First-principles data

| formula | case | theory | remark | ⁷¹Ga quadrupole coupling C_Q (eQV_zz/h) [MHz] | quadrupolar asymmetry parameter ηQ |
|---|---|---|---|---|---|
| a-InGaZnO₄ (low density, 5.53 g/cc) | Ga atom (bonded to 4 O; 3.22 Å from the defect) at an O vacancy with one H 2.7 Å away (charge -1; as H on metal; the missing O was bonded to 2 In and 1 Zn; the metals nearest to the vacant site are Zn at 1.7 Å, In at 1.7 Å, In at 2.3 Å, Zn at 3.2 Å and In at 3.3 Å) | r2SCAN | such values missed their lab check; a learned potential made the glass; metals trap two of the electrons, and in HSE06 such forms are almost never as stable as charge +1; the sign means little, as η is near 1 | 16.0 | 0.92 |